Simulation summary

PET-OMat-S (machine-learned potential) gives Mo3Al in Fm-3m a G_Hill of 54.72 GPa, a Young's modulus (Voigt–Reuss–Hill average) of 151.2 GPa, an elastic constant C11 of 249.7 GPa, an elastic constant C12 of 195.3 GPa, an elastic constant C44 of 87.14 GPa and a ν_VRH of 0.382.